Simulation summary

Crystal; System; Theory; Remark; Minimum bond distance r_min(O–La) [Å]; Longest O-La bond distance [Å]; O–Al(ads) bond length [Å]
hydroxylated h-La2O3(0001) with 10.0 OH nm⁻²; "surface O atom (bonded to 3 La, and to Al of the adsorbate; 0.3 Å below the adsorbate-free surface's top heavy atom) beside the adsorbed product of the step O-H* + AlCl3 → O-AlCl2* + HCl, coverage 0.83 × 10¹⁴ cm⁻²"; r2SCAN+rVV10; "one of several forms of this termination; the surface is metastable, as it has a lower form; the product may have lower forms"; 2.45; 3.07; 1.71